Computed values

Formula	Space group	System	Functional	Remark	Result	expt.
TiSi2-type TiGe2	-	+2% biaxial strain in the (100) plane	DFT (r2SCAN)	-	lowest optical phonon at the zone centre (negative if imaginary) 96.67 cm⁻¹	-
rhombohedral Na2SrGeI6	R3, #146	-	DFT (PBEsol)	-	static dielectric constant 11.4	-
trigonal Cu4SSeTe2	P3m1, #156	-	r2SCAN+rVV10+SOC	-	calculated band gap 0.00 eV	-
Al3Si2N3O4	I-4m2	-	DFT (r2SCAN)	-	volume 8.8 Å³/atom	-
tetragonal Na2BaS2	I4/mmm, #139	-	WC	-	bulk modulus 39 GPa	-
tetragonal CaAuAlSi2	I-4m2, #119	-	DFT (r2SCAN)	-	volume 18.7 Å³/atom	-
RuPtAl2	P4/mmm	-	DFT (r2SCAN)	-	formation energy -1.01 eV/atom	-
orthorhombic Gd2Co2SiGe5	Amm2, #38	-	HISS	-	magnetic moment 1.39 μB/atom	-
hexagonal Mo3AsP2	P-6m2, #187	on the lattice of Ta3AsP2	mBEEF	-	density of states within about 0.2 eV of the Fermi level 0.432 states/eV per atom	-
WNbAs2P2	Cm	-	AM05	-	density of states within about 0.2 eV of the Fermi level 0.434 states/eV per atom	-
monoclinic Si3GeN4	Pm, #6	-	DFT (r2SCAN)	-	static dielectric constant 8.2	-
monoclinic Ba6Se3TeS2	C2/m, #12	-3% biaxial strain in the (001) plane	PBEsol+D3(BJ)	-	calculated smallest direct gap 1.560 eV	-
cubic La3ScS	Pm-3m, #221	-	DFT (PBEsol)	-	longitudinal speed of sound in a polycrystal 4.165 km/s; transverse speed of sound in a polycrystal 2.299 km/s; elastic Debye temperature 238.0 K	-
InGa6Sb7	I-4m2	-	DFT (PBEsol)	without LO-TO splitting	highest zone-center phonon 221 cm-1	-
rhombohedral CdIn2SnO6	R3, #146	-	DFT-LDA	-	volume 12.6 Å³/atom	-
monoclinic TiSnSe4	C2/m, #12	-	DFT-LDA	-	volume 22.6 Å³/atom	-
rhombohedral MgAl2TiO6	R3, #146	-	MACE-MPA-0 (machine-learned potential)	-	formation energy -3.09 eV/atom	-
hexagonal close-packed Pd	-	-	hybrid DFT (HSE06)	-	calculated band gap 0.00 eV	Pd (phase not stated): band gap = 0 eV (a metal, no gap)
MoWO6	Pma2	-	HISS	-	volume 13.7 Å³/atom	-
tetragonal Ti5VAu2	P-4m2, #115	-	PET-OMat-S (machine-learned potential)	-	bulk modulus 141 GPa	-
RbBe2F5	C2	+3% shear strain between [010] and [100]	HSE06+BSE	-	binding energy of the lowest direct exciton 1.953 eV; energy of the lowest bright exciton 7.660 eV; refractive index at 589 nm with excitons 1.425	unstrained RbBe2F5 (phase not stated): refractive index = 1.332 (mean index)
MgZnSe2	P-4m2	4 + 4 superlattice	DFT (r2SCAN)	-	density 4.215 g/cm³; mean distance to the nearest neighbour 2.507 Å; lattice constant a 4.090 Å; lattice constant c 23.32 Å; mean distance from Zn to its 4 nearest neighbours 2.469 Å; mean distance from Mg to its 4 nearest neighbours 2.556 Å	-
trigonal Y2Zn6Mg	P-3m1, #164	-	PET-MAD-S 1.6 (machine-learned potential)	-	bulk modulus 66 GPa	-
monoclinic NaLiCdO2	C2/m, #12	+2.25% biaxial strain in the (001) plane	HSEsol	-	calculated band gap 2.40 eV	-